Within DFT (r2SCAN), Ti2NbSb [P4/mmm] is found to have a lattice constant a of 3.481 Å, a c of 5.977 Å, a calculated density of 7.118 g cm⁻³, an average nearest-neighbour interatomic distance of 2.870 Å and an average distance between Ti and its 10 nearest neighbours of 2.901 Å.
Ge substituting for P (6-fold site) in SrHfP2 [R3m] (1 in 14) was studied in DFT (r2SCAN), where its lattice constant a equals 3.888 Å, its c equals 21.22 Å, its average distance from the impurity site to the 6 nearest atoms equals 2.873 Å and its change in average atomic volume equals 0.644 %.
A germanium substitutional on gallium (site 3 of 5) in monoclinic Ga5AlAs3Sb3 [Pm] (1/10 substitution) was studied in DFT (PBEsol), where its lattice constant a equals 7.264 Å, its lattice constant b equals 4.196 Å, its c equals 10.24 Å, its average distance from the impurity site to the 4 nearest atoms equals 2.606 Å and its change in average atomic volume equals 1.080 %.
Within rVV10, a germanium substitutional on sulfur in 2H-TaS2 (1/16 substitution) is found to have a lattice constant a of 3.343 Å, a c of 11.99 Å, an average distance from the impurity site to the 3 nearest atoms of 2.799 Å and a change in average atomic volume of -2.321 %.